Calculated properties

| formula | functional | remark | forward barrier from the local minimum just before the transition state [eV] | reverse barrier from the local minimum just after the transition state [eV] |
|---|---|---|---|---|
| CH3C(CH2)(CH3)N dissociation into CH3C(CH2)CH3 and N on Mo5Si3(110) | non-spin-polarized r2SCAN+rVV10//rev-vdW-DF2 | the same calculation in rev-vdW-DF2 missed its lab check; these minima needn't be the lowest | 1.053 | 0.313 |